Simulation summary

* a free-standing (110) film of 6 cation layers cut from rutile (P42/mnm) TiO2, 2×1 cell, bare, doped with 1 Zr for Ti per 38 Å² cell, dopants in the outermost cation layer: r2SCAN+rVV10 (remark: not checked against measurements) site-averaged zirconium effective coordination number 4.9, average nearest-neighbor bond length of Zr 2.015 angstrom, average Bader charge of Zr 2.62 e, average bond vector change in regions remote from the dopants 0.01 angstrom